Q: What does HSE06+D3 give for a nanosheet of Hf2SnSe5Te (Cm, #8) (2 layers)?
A: The calculated lowest direct bandgap is 1.183 eV.

Task: estimate the PBEsol result for a neutral Gd_Sr center in SrGd2O4 (Fd-3m, #227) (28-atom cell) (remark: doubtful).
Answer: total magnetic moment per cell 62.33 μ_B and maximum local spin moment 6.828 μ_B